DFT results

| compound | case | theory | remark | result |
|---|---|---|---|---|
| neutral complex [WO2Cl2(H2O)2] in water | geometry: octahedral, multiplicity: 1 | B3LYP-D4/C-PCM with 12 explicit outer waters | - | mean bond length from W to Cl 2.394 Å; mean bond length from W to oxo 1.727 Å; mean bond length from W to water 2.248 Å; number of hydrogen bonds donated to the outer waters 4; number of hydrogen bonds accepted from the outer waters 4 |
| the gas-phase reaction ZrCp(NMe2)3 + H2O → ZrCp(NMe2)2(OH) + HNMe2 | - | transition-state theory on ωB97M-V//PBE0-D3(BJ) | not checked against measurements; the reactants first form a complex; the barrier from the reactants' complex may be much higher | log10 of the rate per molecule in s⁻¹ under 100 Pa of the co-reactant (200 °C) 2.2; log10 of the rate per molecule in s⁻¹ under 100 Pa of the co-reactant (300 °C) 2.1; log10 of the rate per molecule in s⁻¹ under 100 Pa of the co-reactant (400 °C) 2.1 |
| bare Ru(0001) | (cyclopentadienyl)tris(dimethylamido)hafnium adsorbed on a full inhibitor layer of 1,3-dimethylimidazol-2-ylidene (bound by IMe → C5H7N2* + ½ H2; 3.8 per nm²), 1.57 nm² cell | r2SCAN+rVV10 | - | shortest distance from the molecule's H to an inhibitor's H 2.10 Å; height of the precursor's Hf above the undisturbed layer's top heavy atom 4.0 Å; net Bader charge of the adsorbed molecule -0.02 e |
| amorphous HfO2 with a surface F density of 6.7 nm⁻² | full inhibitor layer of aniline (bound by aniline → aniline*), in-plane cell area 1.19 nm², areal density of 3.3 molecules/nm² | rev-vdW-DF2//r2SCAN+rVV10 | r2SCAN+rVV10 missed its lab check on layers' densities and losses; one patch of a glass that a learned potential made; the slab has a lower form | mean reaction energy per molecule -1.22 eV; reaction energy of putting back the most weakly held molecule -0.89 eV |
| Y in place of Hf paired with a vacancy of O at the 180° domain wall on (010) in polar orthorhombic (Pca21) HfO2 | with the tetragonal pattern reversed and the polar layers in register, which is locally Pbca, charge +1, defect at (0, 0, 0) and (0.25, -0.25, 0.25) of the non-polar parent's cell, 3-fold O site, one defect per 53 Å² of wall | HSE06 on r2SCAN+rVV10 geometries | not checked against measurements; uncorrected for its images' field, which can attract the wall | binding energy to the wall (positive if they attract) -0.030 eV; size of its energy difference between the two domains 0.244 eV |
| reduced-density amorphous InGaZnO4 (ρ = 5.53 g cm⁻³) | O atom (bonded to 1 In and 2 Ga; to 2 In and 1 Ga without the defect; 2.68 Å from the defect) at interstitial H (charge -1; as H on metal; nearest metals Ga at 1.6 Å, Zn at 1.7 Å, Ga at 3.1 Å, Ga at 3.1 Å and Ga at 3.1 Å) | DFT-r2SCAN | such values missed their lab check; a learned potential made the glass; usually not the lowest form at this charge | quadrupole coupling C_Q of ¹⁷O 4.26 MHz; field-gradient asymmetry η 0.29 |
| adsorbed HBr on a fluorinated wz-ZnO (10-10) surface carrying 11.9 F atoms per nm² | coverage 0.75 per nm², reacted: split into Br (on Zn) and H (on O), 1 Br-H bond opened | HSE06-D3//r2SCAN+rVV10 | not checked against measurements; the surface is metastable, as it has a lower form; other products may be lower | reactive adsorption energy from the gas (negative if exothermic) -1.41 eV |
| α-cristobalite SiO2(101) with 4.9 single silanols per nm² | reaction O-SiH2(NEt2)* + NH2 → O-SiH2(NEtCHMe)* + NH3 (hydrogen abstraction by a radical; following O-H* + SiH2(NEt2)2 → O-SiH2(NEt2)* + HNEt2; the grafted Si is bonded to one O of the surface), 1.63 nm² cell | transition-state theory on HSE06-D3(BJ)//r2SCAN+rVV10 with a CCSD(T) cluster correction | not checked against measurements; depends by tenths of an eV on whether the radical is hydrogen-bonded; depends on whether the radical takes a hydrogen bond | log10 of the rate of crossing the barrier in s⁻¹ (from the gas at 1 Torr, per free site, 100 °C) 0.0; log10 of the rate of crossing the barrier in s⁻¹ (from the gas at 1 Torr, per free site, 200 °C) 0.8; log10 of the rate of crossing the barrier in s⁻¹ (from the gas at 1 Torr, per free site, 300 °C) 1.3; log10 of the rate of crossing the barrier in s⁻¹ (from the gas at 1 Torr, per free site, 400 °C) 1.7 |
| metathesis reaction IrF6 + Al(CH3)3 → Ir(CH3)F5 + Al(CH3)2F in the gas phase | - | transition-state theory with Eckart tunneling on ωB97M-V//ωB97X-D3(BJ) | not checked against measurements; in ωB97M-V at 300 °C it's limited by collisions, so only an upper bound; overstated, as the saddle lies below the reactants; the pair may be trapped as a complex; strong spin-orbit coupling is left out | log10 of the reaction probability per collision (100 °C, high-pressure limit) 0.0; log10 of the reaction probability per collision (200 °C, high-pressure limit) 0.0; log10 of the reaction probability per collision (300 °C, high-pressure limit) 0.0; log10 of the reaction probability per collision (400 °C, high-pressure limit) 0.0 |
| non-crystalline In-Zn oxide of metal composition In:Zn = 1:3 | O atom (bonded to 2 In and 2 Zn at 1.95 to 2.27 Å), melt-quench model no. 1, without defects | HSE06 on r2SCAN geometries | such values missed their lab check; a learned potential made the glass | quadrupole coupling C_Q of ¹⁷O -2.58 MHz |
| sphalerite (zinc(II) sulfide) | substitutional tin on the zinc site, N↑ − N↓ equivalent to 1 μB at q = +1 and 0 μB at q = 0 | DFT-HSE06 | - | transition level above valence band (+1/0) 1.83 eV; transition level below conduction band (+1/0) 1.55 eV |
| H2O + Cl → HCl + OH reaction with all species adsorbed on Cu(111) | - | harmonic transition-state theory on optB88-vdW//rev-vdW-DF2 | the same calculation in rev-vdW-DF2 missed its lab check on barriers | log10 of the forward rate constant in s⁻¹ (200 °C, per site at unit coverages) 2.0; log10 of the forward rate constant in s⁻¹ (300 °C, per site at unit coverages) 3.8; log10 of the forward rate constant in s⁻¹ (400 °C, per site at unit coverages) 5.1; log10 of the backward rate constant in s⁻¹ (300 °C, per site at unit coverages) 12.4 |
| interstitial H in amorphous Ga-Zn oxide (Ga:Zn = 1:2) | charge +1, as a hydroxyl whose O is bonded to Zn at 1.95 Å, Zn at 2.01 Å, Zn at 2.08 Å, with the next O 2.47 Å from H | DFT-r2SCAN | a learned potential made the glass; this method's wavenumbers just missed their lab check | harmonic O-H stretch wavenumber 3716 cm-1; O-H bond length 0.968 Å; Bader charge of H 0.60 e |
| NiF2(110) surface | reaction Ni* + F* + Sn(acac)2(g) → Ni(acac)* + SnF(acac)(g) at a top Ni atom (originally bonded to 5 F), in-plane supercell area: 1.20 nm2 | RPBE//r2SCAN+rVV10 | not checked against measurements | reaction energy of the ligand's uptake -0.37 eV |
| gas-phase reaction PCl2(OSiMe3) → PCl2 + OSiMe3 | - | a collision-limit estimate on ωB97M(2)//PBE0-D3(BJ) | not checked against measurements | log10 of an upper bound on the high-pressure rate constant in s⁻¹ (200 °C) -28.3; log10 of an upper bound on the high-pressure rate constant in s⁻¹ (300 °C) -19.9; log10 of an upper bound on the high-pressure rate constant in s⁻¹ (400 °C) -14.0 |
| Ta(NMe2)5 adsorbed on bare CoSi2(111), ending in a Si-Co-Si trilayer | not dissociated, surface concentration 0.91E14 cm-2 | r2SCAN+rVV10 | not checked against measurements; at best metastable, as a reacted form is lower in r2SCAN+rVV10 | adsorption energy (negative if bound) -1.10 eV |